Simulation summary

the reaction Rh(C2H4)2(acac)* → Rh(C2H4)(acac)* + C2H4* on Rh(111) precovered with 11.4 Al per nm², 1.57 nm² cell, acac: acetylacetonate by rev-vdW-DF2 (remark: this method missed its lab check on clean surfaces' barriers; the surface itself rearranges; it may split as it lands; the layer has a lower arrangement that the search missed; the barrier may be far too high, as the path may not begin at the reactant's lowest pose; the search may have missed a lower arrangement of the layer) => reaction barrier measured from the adsorbed reactant 1.23 eV
CH3C(O)2CHCO(a) → CH3C(CH)(O)O(a) + CO(a) on the iridium (100) surface by RPBE//rev-vdW-DF2 => reaction barrier measured from the adsorbed reactant 0.43 eV